{"compound": "Gd2SBr2", "space_group": "R-3m, no. 166", "method": "r2SCAN+rVV10", "modulus of elasticity in shear [GPa]": 16, "Young modulus [GPa]": 41}
{"compound": "Te2O5", "space_group": "P21, no. 4", "method": "r2SCAN+rVV10", "modulus of elasticity in shear [GPa]": 46, "Young modulus [GPa]": 109}